* rhenium dioxide trifluoride [P21/c], W on the Re site, 1/8 substitution: rVV10 substitution energy E_sub -0.3 eV
* 9R-BaRuO3 [R-3m], Ag substituting for Ru (site 2 of 2), 1 in 6: PBEsol substitution energy E_sub 3.1 eV
* Ti4TaV3C4 [R3m], Zr on the Ti site (site 2 of 2), 1/8 substitution: r2SCAN substitution energy E_sub 0.4 eV
* MoVSe4 [Pmma], Bi on the Se site (next to 1 Mo and 2 V), 1/16 substitution: SevenNet-0 (machine-learned potential) (remark: doubtful: it includes the strain energy of another functional's geometry) substitution energy E_sub 1.4 eV
* Sr2Ni4SnAs3 [P-4m2], Bi on the Sn site, 1/4 substitution: HSE06 substitution energy E_sub 0.5 eV
* PtPd4Ni4 [I4/mmm], Au on the Ni site, 1/12 substitution: LDA (remark: doubtful: it includes the strain energy of another functional's geometry) substitution energy E_sub 0.5 eV
* Ga3N2P [Imm2], Si on the P site, 1/5 substitution: HSE06 (remark: doubtful: it includes the strain energy of another functional's geometry) substitution energy E_sub 2.5 eV
* Zr3AlN2 [P63/mmc], C on the N site, 1/12 substitution: AM05 (remark: doubtful: it includes the strain energy of another functional's geometry) substitution energy E_sub 2.2 eV